Simulation summary

When Rh₂RuAl₄ (R3m, no. 160) ((0001) plane strained biaxially by +1%) is calculated with DFT-PBEsol (remark: doubtful: the average over energy may be far from the value at the Fermi level itself, and can even change the other way), the density of states within about 0.2 eV of the Fermi level is 0.655 states/eV per atom. We ran MS2 on Ge3Si4C3 (R3m) and found that its density of states within about 0.2 eV of the Fermi level is 0.185 states/eV per atom. When TiCo₄Al₃ (I4/mmm, no. 139) (P = 6 GPa) is calculated with MGGAC, the density of states within about 0.2 eV of the Fermi level is 0.477 states/eV per atom, the spin polarisation near the Fermi level is 67.24 % and the largest spin moment on one atom is 0.551 μB. When Ta₂Zn (Fmmm, no. 69) (+2% strain applied along the [010] axis) is calculated with OFR2, the density of states within about 0.2 eV of the Fermi level is 0.760 states/eV per atom and the mean Fermi velocity is 4.407 10⁵ m/s.